Computed values

Neutral Li on the Nb site (LiNb) in Li2BaNb2O7 (I4/mmm) (24-atom supercell, referenced to the pure elements) was studied in DFT (PBEsol), where its energy of formation equals 11.79 eV.